Computed values

r2SCAN molecular dynamics gives the recoil ejection of Cl from the surface of Si(111) surface capped with one H per outermost atom and then modified by adding HCl at an areal density of 1.7 nm⁻² (Cl knocked outward at 0° to the surface normal, starting 0.26 Å below the highest atom, 1 Cl-Si bond to the substrate, 1.15 nm² supercell at 0 K) (remark: not checked against measurements) an estimated asymptotic outward kinetic energy of Cl for an initial recoil energy of 4.911 eV of 0.16 eV and an estimated asymptotic outward kinetic energy of Cl for an initial recoil energy of 6.12 eV of 1.55 eV.